formula & symmetry & functional & tuned SR EXX fraction [%] & spatial spread of the Wannier orbital on which the hybrid functional is tuned [Å²] \\
\hline
ZnGeAsP & I212121 & an optimally tuned hybrid (PBE-based) & 24.9 & 3.40 \\